{"formula": "Au2AgGa", "sg": "I4/mmm", "case": "on the lattice of Pt2AgGa", "xc": "DFT-r2SCAN", "mean density of states in a window of roughly ±0.2 eV centred on EF [states/eV per atom]": 0.284}
{"formula": "Ti2MoCu", "sg": "P4/mmm, No. 123", "xc": "rev-vdW-DF2", "mean density of states in a window of roughly ±0.2 eV centred on EF [states/eV per atom]": 0.982, "⟨vF⟩ [10⁵ m/s]": 3.068}
{"formula": "Ta2W2Ir", "sg": "I4/mmm", "xc": "PBEsol+SOC", "mean density of states in a window of roughly ±0.2 eV centred on EF [states/eV per atom]": 0.736}
{"formula": "Sc3FeO", "sg": "Pm-3m, No. 221", "case": "-1.5% biaxial strain in the (111) plane", "xc": "DFT-r2SCAN", "mean density of states in a window of roughly ±0.2 eV centred on EF [states/eV per atom]": 0.904, "spin polarisation in the vicinity of the Fermi level [%]": 38.96, "maximum local spin moment [Bohr magnetons]": 2.838, "E_strained − E_unstrained [meV/atom]": 4.976, "average in-plane stress (σxx + σyy)/2 (tensile > 0) [GPa]": -3.436}
{"formula": "Fe5Al4Si", "sg": "P4/mmm", "case": "+1.5% biaxial strain in the (110) plane", "xc": "DFT-HSE06", "remark": "doubtful: the cell isn't fully relaxed", "mean density of states in a window of roughly ±0.2 eV centred on EF [states/eV per atom]": 0.271, "spin polarisation in the vicinity of the Fermi level [%]": -32.59, "maximum local spin moment [Bohr magnetons]": 2.775, "E_strained − E_unstrained [meV/atom]": 55.07, "average in-plane stress (σxx + σyy)/2 (tensile > 0) [GPa]": 0.829}
{"formula": "ZrPt2Ag", "sg": "P4/mmm, No. 123", "xc": "rev-vdW-DF2", "mean density of states in a window of roughly ±0.2 eV centred on EF [states/eV per atom]": 0.297, "⟨vF⟩ [10⁵ m/s]": 6.564}
{"formula": "NbRh", "sg": "P2/m, No. 10", "xc": "LDA (VWN)", "mean density of states in a window of roughly ±0.2 eV centred on EF [states/eV per atom]": 1.031}
{"formula": "Ti3Pd5", "sg": "P4/mmm, No. 123", "case": "+3% biaxial strain in the (001) plane", "xc": "DFT-PBEsol", "mean density of states in a window of roughly ±0.2 eV centred on EF [states/eV per atom]": 0.632, "E_strained − E_unstrained [meV/atom]": 22.91, "average in-plane stress (σxx + σyy)/2 (tensile > 0) [GPa]": 8.009}
{"formula": "Ca3AlN3", "sg": "P4/mmm", "case": "-1% uniaxial strain along [001]", "xc": "DFT (LDA)", "mean density of states in a window of roughly ±0.2 eV centred on EF [states/eV per atom]": 0.267}
{"formula": "ScHf3Nb2", "sg": "P-62m, No. 189", "xc": "rev-vdW-DF2", "mean density of states in a window of roughly ±0.2 eV centred on EF [states/eV per atom]": 1.209}
{"formula": "Ga2AlBSb4", "sg": "P3m1", "case": "-1% biaxial strain in the (0001) plane", "xc": "OFR2", "mean density of states in a window of roughly ±0.2 eV centred on EF [states/eV per atom]": 0.039, "E_strained − E_unstrained [meV/atom]": 2.286, "average in-plane stress (σxx + σyy)/2 (tensile > 0) [GPa]": -1.442}
{"formula": "CrPbS2", "sg": "R-3m, No. 166", "xc": "DFT-PBEsol", "mean density of states in a window of roughly ±0.2 eV centred on EF [states/eV per atom]": 0.544, "⟨vF⟩ [10⁵ m/s]": 3.662, "spin polarisation in the vicinity of the Fermi level [%]": 80.30, "isotropic shear modulus μ (Hill approximation) [GPa]": 17.22, "Young's modulus (Voigt–Reuss–Hill average) [GPa]": 47.69, "elastic stiffness constant C11 [GPa]": 105.0}
{"formula": "ordered W0.5Mo0.5GeSi", "sg": "Amm2, No. 38", "xc": "DFT (LDA)", "mean density of states in a window of roughly ±0.2 eV centred on EF [states/eV per atom]": 0.138}
{"formula": "L12 FePd3", "case": "at 7.5 GPa", "xc": "DFT-PBEsol", "mean density of states in a window of roughly ±0.2 eV centred on EF [states/eV per atom]": 0.930, "⟨vF⟩ [10⁵ m/s]": 2.977, "spin polarisation in the vicinity of the Fermi level [%]": -49.09, "maximum local spin moment [Bohr magnetons]": 3.290, "observed": "FePd3 (AuCu3 type, Pm-3m) at ambient pressure: ordered moment 2.73 μB (for Fe, literature value, atomic order possibly incomplete)"}
{"formula": "LuNiGa", "sg": "P-6m2, No. 187", "xc": "DFT-PBEsol", "mean density of states in a window of roughly ±0.2 eV centred on EF [states/eV per atom]": 0.714, "⟨vF⟩ [10⁵ m/s]": 4.531}
{"formula": "MgCdPd3Si", "sg": "R3m", "case": "-0.8% uniaxial strain along [1-100]", "xc": "vdW-DF3-opt2", "mean density of states in a window of roughly ±0.2 eV centred on EF [states/eV per atom]": 0.215, "E_strained − E_unstrained [meV/atom]": 0.537, "longitudinal stress in uniaxial tension (+) or compression (−) [GPa]": -1.190}
{"formula": "SrPdCd", "sg": "P-6m2, No. 187", "xc": "r2SCAN+SOC", "mean density of states in a window of roughly ±0.2 eV centred on EF [states/eV per atom]": 0.436}
{"formula": "HgScAu2Si2", "sg": "P-6m2, No. 187", "case": "+4.5% biaxial strain in the (0001) plane, other dimensions held", "xc": "M06-SX", "mean density of states in a window of roughly ±0.2 eV centred on EF [states/eV per atom]": 0.246}
{"formula": "K2RuBr6", "sg": "Fm-3m", "xc": "OFR2", "mean density of states in a window of roughly ±0.2 eV centred on EF [states/eV per atom]": 0.573, "spin polarisation in the vicinity of the Fermi level [%]": -99.96, "maximum local spin moment [Bohr magnetons]": 1.383}
{"formula": "TiCu2Zn", "sg": "Fm-3m, No. 225", "xc": "rev-vdW-DF2", "mean density of states in a window of roughly ±0.2 eV centred on EF [states/eV per atom]": 0.428, "⟨vF⟩ [10⁵ m/s]": 4.360}
{"formula": "Ag2ZnIn", "sg": "I-4m2", "xc": "DFT-PBEsol", "mean density of states in a window of roughly ±0.2 eV centred on EF [states/eV per atom]": 0.311, "⟨vF⟩ [10⁵ m/s]": 9.502, "isotropic shear modulus μ (Hill approximation) [GPa]": 20.18, "Young's modulus (Voigt–Reuss–Hill average) [GPa]": 56.43, "elastic stiffness constant C11 [GPa]": 111.2, "elastic stiffness constant C12 [GPa]": 82.06}
{"formula": "MgLaY", "sg": "Cmcm, No. 63", "xc": "DFT-HSE06", "mean density of states in a window of roughly ±0.2 eV centred on EF [states/eV per atom]": 0.843}
{"formula": "TaZn5", "sg": "P-62m", "case": "on the lattice of TaAu5", "xc": "WC", "mean density of states in a window of roughly ±0.2 eV centred on EF [states/eV per atom]": 0.807}
{"formula": "Ni2CuGa", "sg": "P4/mmm", "xc": "DFT-HSE06", "mean density of states in a window of roughly ±0.2 eV centred on EF [states/eV per atom]": 0.214}